Q: What does scalar-relativistic CCSD(T) give for an isolated Ag⁰–In⁰ atom pair (lowest electronic state found, classical scattering, repulsive part of the potential, vs. center-of-mass energy) (remark: not checked against measurements)?
A: The diffusion cross-section Q⁽¹⁾ at E = 100 eV is 5.41 Å² and the diffusion cross-section Q⁽¹⁾ at E = 300 eV is 3.50 Å².

Q: What does scalar-relativistic PBE0 give for an isolated As⁰–La⁰ atom pair (lowest electronic state found, classical scattering, repulsive part of the potential, vs. center-of-mass energy) (remark: not checked against measurements)?
A: The diffusion cross-section Q⁽¹⁾ at E = 100 eV is 5.22 Å², the diffusion cross-section Q⁽¹⁾ at E = 300 eV is 3.21 Å², the diffusion cross-section Q⁽¹⁾ at E = 1000 eV is 1.75 Å² and the diffusion cross-section Q⁽¹⁾ at E = 3000 eV is 0.921 Å².

Task: estimate the scalar-relativistic CCSD(T) result for an isolated Cl⁰–Cu⁰ atom pair (lowest electronic state found, classical scattering, repulsive part of the potential, vs. center-of-mass energy) (remark: not checked against measurements).
Answer: diffusion cross-section Q⁽¹⁾ at E = 100 eV 2.98 Å², diffusion cross-section Q⁽¹⁾ at E = 300 eV 1.80 Å², diffusion cross-section Q⁽¹⁾ at E = 1000 eV 0.963 Å² and diffusion cross-section Q⁽¹⁾ at E = 3000 eV 0.459 Å²

Q: What does scalar-relativistic MP2 give for an isolated Na⁰–In⁰ atom pair (lowest electronic state found, classical scattering, repulsive part of the potential, vs. center-of-mass energy) (remark: not checked against measurements)?
A: The diffusion cross-section Q⁽¹⁾ at E = 100 eV is 3.59 Å², the diffusion cross-section Q⁽¹⁾ at E = 300 eV is 2.15 Å², the diffusion cross-section Q⁽¹⁾ at E = 1000 eV is 1.05 Å² and the diffusion cross-section Q⁽¹⁾ at E = 3000 eV is 0.496 Å².

Task: estimate the scalar-relativistic ωB97M-V result for an isolated Br⁰–Ru⁰ atom pair (lowest electronic state found, classical scattering, repulsive part of the potential, vs. center-of-mass energy) (remark: not checked against measurements).
Answer: diffusion cross-section Q⁽¹⁾ at E = 100 eV 4.56 Å², diffusion cross-section Q⁽¹⁾ at E = 300 eV 2.95 Å², diffusion cross-section Q⁽¹⁾ at E = 1000 eV 1.61 Å² and diffusion cross-section Q⁽¹⁾ at E = 3000 eV 0.843 Å²

Task: estimate the scalar-relativistic ωB97M-V result for an isolated B⁰–Pb⁰ atom pair (lowest electronic state found, classical scattering, repulsive part of the potential, vs. center-of-mass energy) (remark: not checked against measurements).
Answer: diffusion cross-section Q⁽¹⁾ at E = 100 eV 2.88 Å², diffusion cross-section Q⁽¹⁾ at E = 300 eV 1.66 Å², diffusion cross-section Q⁽¹⁾ at E = 1000 eV 0.801 Å² and diffusion cross-section Q⁽¹⁾ at E = 3000 eV 0.360 Å²

Q: What does scalar-relativistic r2SCAN give for an isolated Be⁰–Cr⁰ atom pair (lowest electronic state found, classical scattering, repulsive part of the potential, vs. center-of-mass energy) (remark: not checked against measurements)?
A: The diffusion cross-section Q⁽¹⁾ at E = 100 eV is 1.70 Å², the diffusion cross-section Q⁽¹⁾ at E = 300 eV is 0.893 Å², the diffusion cross-section Q⁽¹⁾ at E = 1000 eV is 0.364 Å² and the diffusion cross-section Q⁽¹⁾ at E = 3000 eV is 0.141 Å².

Q: What does scalar-relativistic MP2 give for an isolated pair of neutral Na and Sr atoms (lowest electronic state found, classical scattering by the repulsive part of the potential, by centre-of-mass energy) (remark: not checked against measurements)?
A: The diffusion cross-section Q⁽¹⁾ at E = 100 eV is 3.51 Å², the diffusion cross-section Q⁽¹⁾ at E = 300 eV is 1.90 Å², the diffusion cross-section Q⁽¹⁾ at E = 1000 eV is 0.936 Å² and the diffusion cross-section Q⁽¹⁾ at E = 3000 eV is 0.423 Å².

Task: estimate the scalar-relativistic r2SCAN result for an isolated pair of neutral Cu and Sb atoms (lowest electronic state found, classical scattering by the repulsive part of the potential, by centre-of-mass energy) (remark: not checked against measurements).
Answer: diffusion cross-section Q⁽¹⁾ at E = 100 eV 4.35 Å², diffusion cross-section Q⁽¹⁾ at E = 300 eV 2.82 Å², diffusion cross-section Q⁽¹⁾ at E = 1000 eV 1.54 Å² and diffusion cross-section Q⁽¹⁾ at E = 3000 eV 0.817 Å²

Q: What does scalar-relativistic CCSD(T) give for an isolated pair of neutral Cr and Pb atoms (lowest electronic state found, classical scattering by the repulsive part of the potential, by centre-of-mass energy) (remark: not checked against measurements)?
A: The diffusion cross-section Q⁽¹⁾ at E = 100 eV is 4.94 Å², the diffusion cross-section Q⁽¹⁾ at E = 300 eV is 3.03 Å² and the diffusion cross-section Q⁽¹⁾ at E = 1000 eV is 1.65 Å².

Q: What does scalar-relativistic MP2 give for an isolated Br⁰–Re⁰ atom pair (lowest electronic state found, classical scattering, repulsive part of the potential, vs. center-of-mass energy) (remark: not checked against measurements)?
A: The diffusion cross-section Q⁽¹⁾ at E = 100 eV is 4.89 Å², the diffusion cross-section Q⁽¹⁾ at E = 300 eV is 3.17 Å², the diffusion cross-section Q⁽¹⁾ at E = 1000 eV is 1.78 Å² and the diffusion cross-section Q⁽¹⁾ at E = 3000 eV is 0.989 Å².

Q: What does scalar-relativistic ωB97M-V give for an isolated Ar⁰–Ag⁰ atom pair (lowest electronic state found, classical scattering, repulsive part of the potential, vs. center-of-mass energy) (remark: not checked against measurements)?
A: The diffusion cross-section Q⁽¹⁾ at E = 100 eV is 4.04 Å², the diffusion cross-section Q⁽¹⁾ at E = 300 eV is 2.45 Å², the diffusion cross-section Q⁽¹⁾ at E = 1000 eV is 1.32 Å² and the diffusion cross-section Q⁽¹⁾ at E = 3000 eV is 0.648 Å².

Task: estimate the scalar-relativistic MP2 result for an isolated Li⁰–Se⁰ atom pair (lowest electronic state found, classical scattering, repulsive part of the potential, vs. center-of-mass energy) (remark: not checked against measurements).
Answer: diffusion cross-section Q⁽¹⁾ at E = 100 eV 1.76 Å², diffusion cross-section Q⁽¹⁾ at E = 300 eV 0.901 Å², diffusion cross-section Q⁽¹⁾ at E = 1000 eV 0.359 Å² and diffusion cross-section Q⁽¹⁾ at E = 3000 eV 0.134 Å²

Task: estimate the scalar-relativistic CCSD(T) result for an isolated Li⁰–Ne⁰ atom pair (lowest electronic state found, classical scattering, repulsive part of the potential, vs. center-of-mass energy) (remark: not checked against measurements).
Answer: diffusion cross-section Q⁽¹⁾ at E = 100 eV 1.18 Å², diffusion cross-section Q⁽¹⁾ at E = 300 eV 0.467 Å², diffusion cross-section Q⁽¹⁾ at E = 1000 eV 0.150 Å² and diffusion cross-section Q⁽¹⁾ at E = 3000 eV 0.0455 Å²

Task: estimate the scalar-relativistic MP2 result for an isolated pair of neutral Na and Ba atoms (lowest electronic state found, classical scattering by the repulsive part of the potential, by centre-of-mass energy) (remark: not checked against measurements; less sure, as one determinant describes the pair poorly).
Answer: diffusion cross-section Q⁽¹⁾ at E = 100 eV 4.01 Å², diffusion cross-section Q⁽¹⁾ at E = 300 eV 2.26 Å², diffusion cross-section Q⁽¹⁾ at E = 1000 eV 1.14 Å² and diffusion cross-section Q⁽¹⁾ at E = 3000 eV 0.530 Å²

Task: estimate the scalar-relativistic CCSD(T) result for an isolated N⁰–Se⁰ atom pair (lowest electronic state found, classical scattering, repulsive part of the potential, vs. center-of-mass energy) (remark: not checked against measurements).
Answer: diffusion cross-section Q⁽¹⁾ at E = 100 eV 2.46 Å²

Q: What does scalar-relativistic Hartree-Fock give for an isolated Si⁰–Rb⁰ atom pair (lowest electronic state found, classical scattering, repulsive part of the potential, vs. center-of-mass energy) (remark: not checked against measurements)?
A: The diffusion cross-section Q⁽¹⁾ at E = 100 eV is 4.08 Å², the diffusion cross-section Q⁽¹⁾ at E = 300 eV is 2.24 Å², the diffusion cross-section Q⁽¹⁾ at E = 1000 eV is 1.06 Å² and the diffusion cross-section Q⁽¹⁾ at E = 3000 eV is 0.491 Å².

Task: estimate the scalar-relativistic MP2 result for an isolated C⁰–F⁰ atom pair (lowest electronic state found, classical scattering, repulsive part of the potential, vs. center-of-mass energy) (remark: not checked against measurements).
Answer: diffusion cross-section Q⁽¹⁾ at E = 100 eV 1.17 Å², diffusion cross-section Q⁽¹⁾ at E = 300 eV 0.660 Å², diffusion cross-section Q⁽¹⁾ at E = 1000 eV 0.258 Å² and diffusion cross-section Q⁽¹⁾ at E = 3000 eV 0.0853 Å²

Q: What does scalar-relativistic CCSD(T) give for an isolated Cl⁰–Se⁰ atom pair (lowest electronic state found, classical scattering, repulsive part of the potential, vs. center-of-mass energy) (remark: not checked against measurements)?
A: The diffusion cross-section Q⁽¹⁾ at E = 100 eV is 3.79 Å², the diffusion cross-section Q⁽¹⁾ at E = 300 eV is 2.22 Å² and the diffusion cross-section Q⁽¹⁾ at E = 1000 eV is 1.08 Å².

Task: estimate the scalar-relativistic CCSD(T) result for an isolated pair of neutral Ga and Ag atoms (lowest electronic state found, classical scattering by the repulsive part of the potential, by centre-of-mass energy) (remark: not checked against measurements).
Answer: diffusion cross-section Q⁽¹⁾ at E = 100 eV 4.40 Å² and diffusion cross-section Q⁽¹⁾ at E = 300 eV 2.82 Å²

Task: estimate the scalar-relativistic ωB97M-V result for an isolated Sn⁰–Hg⁰ atom pair (lowest electronic state found, classical scattering, repulsive part of the potential, vs. center-of-mass energy) (remark: not checked against measurements).
Answer: diffusion cross-section Q⁽¹⁾ at E = 100 eV 5.87 Å², diffusion cross-section Q⁽¹⁾ at E = 300 eV 3.88 Å², diffusion cross-section Q⁽¹⁾ at E = 1000 eV 2.23 Å² and diffusion cross-section Q⁽¹⁾ at E = 3000 eV 1.25 Å²

Task: estimate the scalar-relativistic MP2 result for an isolated Li⁰–Co⁰ atom pair (lowest electronic state found, classical scattering, repulsive part of the potential, vs. center-of-mass energy) (remark: not checked against measurements; less sure, as one determinant describes the pair poorly).
Answer: diffusion cross-section Q⁽¹⁾ at E = 100 eV 1.41 Å², diffusion cross-section Q⁽¹⁾ at E = 300 eV 0.721 Å², diffusion cross-section Q⁽¹⁾ at E = 1000 eV 0.298 Å² and diffusion cross-section Q⁽¹⁾ at E = 3000 eV 0.114 Å²

Task: estimate the scalar-relativistic LDA result for an isolated O⁰–Cu⁰ atom pair (lowest electronic state found, classical scattering, repulsive part of the potential, vs. center-of-mass energy) (remark: not checked against measurements).
Answer: diffusion cross-section Q⁽¹⁾ at E = 100 eV 2.10 Å², diffusion cross-section Q⁽¹⁾ at E = 300 eV 1.21 Å², diffusion cross-section Q⁽¹⁾ at E = 1000 eV 0.603 Å² and diffusion cross-section Q⁽¹⁾ at E = 3000 eV 0.270 Å²

Q: What does scalar-relativistic MP2 give for an isolated pair of neutral Ge and Ag atoms (lowest electronic state found, classical scattering by the repulsive part of the potential, by centre-of-mass energy) (remark: not checked against measurements)?
A: The diffusion cross-section Q⁽¹⁾ at E = 100 eV is 4.40 Å² and the diffusion cross-section Q⁽¹⁾ at E = 300 eV is 2.87 Å².

Task: estimate the scalar-relativistic MP2 result for an isolated In⁰–Os⁰ atom pair (lowest electronic state found, classical scattering, repulsive part of the potential, vs. center-of-mass energy) (remark: not checked against measurements; less sure, as one determinant describes the pair poorly).
Answer: diffusion cross-section Q⁽¹⁾ at E = 100 eV 5.53 Å² and diffusion cross-section Q⁽¹⁾ at E = 300 eV 3.61 Å²

Q: What does scalar-relativistic MP2 give for an isolated neutral Sc–Sc atom pair (lowest electronic state found, classical scattering, repulsive part of the potential, vs. center-of-mass energy) (remark: not checked against measurements; far from CCSD(T), as second order isn't enough)?
A: The diffusion cross-section Q⁽¹⁾ at E = 100 eV is 3.35 Å², the diffusion cross-section Q⁽¹⁾ at E = 300 eV is 1.93 Å², the diffusion cross-section Q⁽¹⁾ at E = 1000 eV is 0.966 Å² and the diffusion cross-section Q⁽¹⁾ at E = 3000 eV is 0.444 Å².

Q: What does scalar-relativistic CCSD(T) give for an isolated Si⁰–Tl⁰ atom pair (lowest electronic state found, classical scattering, repulsive part of the potential, vs. center-of-mass energy) (remark: not checked against measurements)?
A: The diffusion cross-section Q⁽¹⁾ at E = 100 eV is 4.19 Å², the diffusion cross-section Q⁽¹⁾ at E = 300 eV is 2.60 Å² and the diffusion cross-section Q⁽¹⁾ at E = 1000 eV is 1.38 Å².

Q: What does scalar-relativistic MP2 give for an isolated Mg⁰–S⁰ atom pair (lowest electronic state found, classical scattering, repulsive part of the potential, vs. center-of-mass energy) (remark: not checked against measurements)?
A: The diffusion cross-section Q⁽¹⁾ at E = 100 eV is 2.67 Å², the diffusion cross-section Q⁽¹⁾ at E = 300 eV is 1.43 Å², the diffusion cross-section Q⁽¹⁾ at E = 1000 eV is 0.663 Å² and the diffusion cross-section Q⁽¹⁾ at E = 3000 eV is 0.263 Å².

Task: estimate the scalar-relativistic ωB97M-V result for an isolated pair of neutral Ir and Pt atoms (lowest electronic state found, classical scattering by the repulsive part of the potential, by centre-of-mass energy) (remark: not checked against measurements).
Answer: diffusion cross-section Q⁽¹⁾ at E = 100 eV 5.41 Å², diffusion cross-section Q⁽¹⁾ at E = 300 eV 3.70 Å², diffusion cross-section Q⁽¹⁾ at E = 1000 eV 2.25 Å² and diffusion cross-section Q⁽¹⁾ at E = 3000 eV 1.33 Å²

Q: What does scalar-relativistic Hartree-Fock give for an isolated Pt⁰–Au⁰ atom pair (lowest electronic state found, classical scattering, repulsive part of the potential, vs. center-of-mass energy) (remark: not checked against measurements)?
A: The diffusion cross-section Q⁽¹⁾ at E = 100 eV is 5.88 Å², the diffusion cross-section Q⁽¹⁾ at E = 300 eV is 3.87 Å², the diffusion cross-section Q⁽¹⁾ at E = 1000 eV is 2.31 Å² and the diffusion cross-section Q⁽¹⁾ at E = 3000 eV is 1.35 Å².

Q: What does scalar-relativistic ωB97M-V give for an isolated As⁰–Sb⁰ atom pair (lowest electronic state found, classical scattering, repulsive part of the potential, vs. center-of-mass energy) (remark: not checked against measurements)?
A: The diffusion cross-section Q⁽¹⁾ at E = 100 eV is 4.75 Å², the diffusion cross-section Q⁽¹⁾ at E = 300 eV is 3.03 Å², the diffusion cross-section Q⁽¹⁾ at E = 1000 eV is 1.70 Å² and the diffusion cross-section Q⁽¹⁾ at E = 3000 eV is 0.885 Å².

Task: estimate the scalar-relativistic LDA result for an isolated B⁰–K⁰ atom pair (lowest electronic state found, classical scattering, repulsive part of the potential, vs. center-of-mass energy) (remark: not checked against measurements).
Answer: diffusion cross-section Q⁽¹⁾ at E = 100 eV 2.02 Å², diffusion cross-section Q⁽¹⁾ at E = 300 eV 1.03 Å², diffusion cross-section Q⁽¹⁾ at E = 1000 eV 0.400 Å² and diffusion cross-section Q⁽¹⁾ at E = 3000 eV 0.150 Å²